Simulation summary

WC run on orthorhombic ordered CsNa0.5Li0.5Te0.25Se0.75 [No. 42], 1.5 GPa finished: calculated smallest direct gap = 2.595 eV
PBE0 run on AlSiS [R-3m], at 1 GPa finished: calculated smallest direct gap = 3.007 eV
hybrid DFT (HSE06) run on tetragonal MgO [No. 136] finished: calculated smallest direct gap = 5.031 eV; vs measured: MgO (Fm-3m): band gap = 7.8 eV (direct)
rSCAN run on rhombohedral Cd2Pb3S5 [No. 166] finished: calculated smallest direct gap = 1.250 eV
WC run on monoclinic Sn5SrTe6 [No. 12] finished: calculated smallest direct gap = 0.380 eV
HSE06+D3 run on stibnite Sb2S3 [No. 62] finished: calculated smallest direct gap = 2.004 eV; vs measured: smallest direct gap = 1.72 eV (single crystal, direct, optical absorption)
LDA (VWN) run on cubic Pt3PdTi4Ge4 [No. 215] finished: calculated smallest direct gap = 0.847 eV
DFT-PBEsol run on rhombohedral Zn3BeSTe3 [No. 160] finished: calculated smallest direct gap = 0.645 eV
hybrid DFT (HSE06) run on SrCaMgPAs [Cmc21] finished: calculated smallest direct gap = 2.034 eV
AM05 run on La3O4At [P4/mmm] finished: calculated smallest direct gap = 2.963 eV
hybrid DFT (HSE06) run on ZnSiF6 [R-3] finished: calculated smallest direct gap = 8.502 eV
hybrid DFT (HSE06) run on cubic AgCaAs [No. 216] (remark: doubtful: the gap is so narrow that the bands may be crossed or inverted) finished: calculated smallest direct gap = 0.103 eV
hybrid DFT (HSE06) run on monoclinic ordered Rb0.5Na0.5GeH3 [No. 6], cell parameters taken from KNaGe2H6 finished: calculated smallest direct gap = 2.927 eV
DFT-PBEsol run on monoclinic NbLaCa2O6 [No. 12] finished: calculated smallest direct gap = 3.220 eV
DFT-PBEsol run on orthorhombic ordered In0.25Ga0.75P [No. 38] finished: calculated smallest direct gap = 1.023 eV
optB88-vdW run on rhombohedral ordered Ga0.5Al0.5N [No. 160], biaxial ε∥ = +2%, (10-10) plane finished: calculated smallest direct gap = 2.310 eV